LDA gives Mg<sub>4</sub>AuCu (space group I422) a density of states N(E) averaged over approximately E<sub>F</sub> ± 0.4 eV of 0.363 states/eV per atom.
HISS+SOC gives Sc<sub>4</sub>IrCuAuIn (space group P2/m) a density of states N(E) averaged over approximately E<sub>F</sub> ± 0.4 eV of 0.414 states/eV per atom.
OFR2 predicts that a substitutional silver impurity at the palladium site in Ca<sub>2</sub>PtPd (space group P4/mmm) (substitution level 1/8) has a density of states N(E) averaged over approximately E<sub>F</sub> ± 0.4 eV of 0.278 states/eV per atom.
r2SCAN gives a two-dimensional structure of CuZnBi (remark: doubtful) a density of states N(E) averaged over approximately E<sub>F</sub> ± 0.4 eV of 0.244 states/eV per atom.
r2SCAN gives Y<sub>5</sub>S<sub>6</sub> (space group C2/m) a density of states N(E) averaged over approximately E<sub>F</sub> ± 0.4 eV of 0.346 states/eV per atom.
PBEsol+SOC predicts that a substitutional copper impurity at the platinum site in HfPtNi<sub>4</sub> (space group F-43m) (substitution level 1/4) has a density of states N(E) averaged over approximately E<sub>F</sub> ± 0.4 eV of 1.058 states/eV per atom.
LDA predicts that a substitutional scandium impurity at the titanium site in TiCu<sub>2</sub> (space group Fd-3m) (substitution level 1/8) has a density of states N(E) averaged over approximately E<sub>F</sub> ± 0.4 eV of 1.241 states/eV per atom, a spin polarization near the Fermi level of 25.52 %, a total spin magnetic moment of the cell of 9.801 μ_B and a maximum spin magnetic moment on a single atom of 0.954 μ_B.
r²SCAN+rVV10 gives a substitutional lead impurity at the iridium site in LaIrSiN (space group P4/nmm) (substitution level 1/8) a density of states N(E) averaged over approximately E<sub>F</sub> ± 0.4 eV of 0.321 states/eV per atom.
HSE06 gives a substitutional platinum impurity at the iridium site (site 1 of 4) in Sc<sub>2</sub>HfIr<sub>9</sub> (space group P4/mmm) (substitution level 1/18) a density of states N(E) averaged over approximately E<sub>F</sub> ± 0.4 eV of 0.644 states/eV per atom.
LDA predicts that a substitutional magnesium impurity at the palladium site in Cu3Au-type PdCu<sub>3</sub> (substitution level 1/8) (remark: doubtful) has a density of states N(E) averaged over approximately E<sub>F</sub> ± 0.4 eV of 0.317 states/eV per atom.
HSE06 gives a neutral Pd vacancy in NbPd4 (space group I4/m) (40-atom cell) a density of states N(E) averaged over approximately E<sub>F</sub> ± 0.4 eV of 0.520 states/eV per atom.
LDA predicts that Cu<sub>3</sub>SbTe<sub>2</sub>S<sub>2</sub> (space group P1) has a density of states N(E) averaged over approximately E<sub>F</sub> ± 0.4 eV of 0.435 states/eV per atom.
HSEsol predicts that SrRhIrGe<sub>2</sub> (space group I-4m2) has a density of states N(E) averaged over approximately E<sub>F</sub> ± 0.4 eV of 0.224 states/eV per atom.
r2SCAN gives a neutral N interstitial in MgHf4N5 (space group I4/m) (30-atom cell) a density of states N(E) averaged over approximately E<sub>F</sub> ± 0.4 eV of 0.176 states/eV per atom.
r2SCAN gives a substitutional palladium impurity at the ruthenium site (site 1 of 2) in Ru<sub>3</sub>Rh<sub>2</sub>CoAl<sub>6</sub> (space group C2/m) (substitution level 1/6) a density of states N(E) averaged over approximately E<sub>F</sub> ± 0.4 eV of 0.245 states/eV per atom.
LDA predicts that a substitutional tantalum impurity at the niobium site (site 2 of 2) in Nb<sub>3</sub>SnS<sub>6</sub> (space group P6<sub>3</sub>22) (substitution level 1/12) has a density of states N(E) averaged over approximately E<sub>F</sub> ± 0.4 eV of 0.341 states/eV per atom.